Y₂Ni₂Se (R3̄m) by PBEsol => theoretical energy gap 0.00 eV
Y₃PdCu₂ (P4/mmm), (110) face, 4.9 Å thick film by r2SCAN => theoretical energy gap 0.00 eV
BaCuBi (P6̄m2) by PBEsol => theoretical energy gap 0.00 eV
NbTa₈ (I4/mmm) by HSE06 => theoretical energy gap 0.00 eV
TaCoCuAl (F4̄3m) by PBEsol (remark: doubtful: the gap is so narrow that the bands may be crossed or inverted) => theoretical energy gap 0.03 eV
Ta₅WC₆ (C2/m) by HSE06 => theoretical energy gap 0.00 eV
Ag₃Ga₂AlS₆ (I4̄) by HSE06 => theoretical energy gap 2.57 eV
FeSbSe (P2₁/c), (010) face, 9.0 Å thick film by HISS => theoretical energy gap 0.42 eV